With r²SCAN with semicore states, we obtain for an O atom (bonded to 2 In and 1 Zn at 1.90 to 2.15 Å) in amorphous In-Ga-Zn oxide (In:Ga:Zn = 2:1:1) (defect-free, quenched sample 2) (remark: such values missed their lab check; a learned potential made the glass) a quadrupole coupling C_Q of ¹⁷O of 2.53 MHz.